DFT results

## CsNaO8I2 [R-3m]
PBE results
remark: doubtful
hole mass (harmonic mean over directions): 4.515 m_e

## ordered ZnS0.5Se0.5 [P3m1], +1% biaxial strain in the (0001) plane
AM05 results
hole mass (harmonic mean over directions): 0.364 m_e

## ordered Ga1.5Al0.5BN3 [Cm]
r2SCAN results
hole mass (harmonic mean over directions): 0.667 m_e

## rock-salt RbBr [Fm-3m], +3% biaxial strain in the (110) plane
LDA results
hole mass (harmonic mean over directions): 1.204 m_e
energy relative to the unstrained cell: 6.073 meV/atom
mean in-plane stress, positive in tension: 0.817 GPa

## matlockite-type BaFI, -2.25% uniaxial strain along [110], other dimensions held
PBE+D3(BJ) results
remark: doubtful
hole mass (harmonic mean over directions): 0.885 m_e

## ordered PbZr0.5Ti0.5O3 [I4/m]
optB86b-vdW results
hole mass (harmonic mean over directions): 0.675 m_e

## Sc3Si2N3O4 [I-4m2]
SCAN results
remark: doubtful
hole mass (harmonic mean over directions): 1.109 m_e

## ordered KSn0.5Ge0.5Cl3 [Pm]
AM05 results
remark: doubtful
hole mass (harmonic mean over directions): 0.590 m_e

## ordered Sn0.25Ge0.25Si0.5O2 [P3], at 8 GPa
PBEsol results
remark: doubtful
hole mass (harmonic mean over directions): 1.026 m_e

## HfZrSnS6 [P3m1]
PBE+D3(BJ) results
hole mass (harmonic mean over directions): 0.731 m_e

## high quartz (SiO2), -2.4% biaxial strain in the (0001) plane, other dimensions held
PBEsol results
remark: doubtful
hole mass (harmonic mean over directions): 2.247 m_e

## CsBrF [I4/mmm], -1.5% biaxial strain in the (001) plane
PBE results
remark: doubtful
hole mass (harmonic mean over directions): 2.705 m_e